Simulation summary

a-InGaZnO4 cooled at a rate of 3 × 10¹² K/s, O atom (neighbours In at 2.19 Å (which has 4 O), In at 2.20 Å (5 O), In at 2.22 Å (5 O), In at 2.30 Å (6 O); 2.65 Å from the defect) at an O vacancy holding one H (charge +1; as H on metal; the missing O was bonded to 2 In and 1 Zn; nearest metals Zn at 1.8 Å, In at 2.1 Å, In at 2.1 Å, Ga at 3.3 Å and Zn at 3.5 Å)
functional: r²SCAN ΔSCF
remark: not checked against measurements; a learned potential made the glass; without the cell's charged background, about 0.2 eV higher per unit of positive charge
O 1s binding energy relative to the average for oxygen in the defect-free film: 0.09 eV

alpha-quartz silicon dioxide [P3221], point defect As_Si, charge -1, atom: O with 1 Si at 1.57 Å and 1 As at 1.94 Å, 1.9 Å from the defect
functional: PBEsol ΔSCF on r²SCAN geometries
remark: such values missed their lab check
O 1s core-level shift (CLS) referenced to the ideal bulk crystal: -3.12 eV